First-principles data

transition-state theory on rev-vdW-DF2//r²SCAN+rVV10 (no better than guessing on published processes) predicts that the initial uptake of (2,4-dimethylpentadienyl)(ethylcyclopentadienyl)ruthenium with no inhibitor on bare W(110) versus amorphous SiO2 with 4.1 OH per nm² (precursor at 10 Pa) (remark: this method missed its lab check on sticking probabilities; first steps on ideal surfaces, not a film's selectivity; one patch of a glass that a learned potential made; the slab has a lower form; this approach missed its lab check on selectivity; uptake on SiO2 is rough; uptake on W(110) may be too high) has an orders of magnitude by which uptake on W(110) is faster than on SiO2 at 250 °C of 8.1 and an orders of magnitude by which uptake on W(110) is faster than on SiO2 at 350 °C of 6.6.